Computed values

Task: estimate the r²SCAN+rVV10 result for lizardite (Mg3Si2O5(OH)4) [P31m, No. 157].
Answer: layer exfoliation energy 36.6 meV/Å^2

Task: estimate the r²SCAN+rVV10 result for Hf4WMoTe4 [Cmmm, No. 65].
Answer: layer exfoliation energy 30.0 meV/Å^2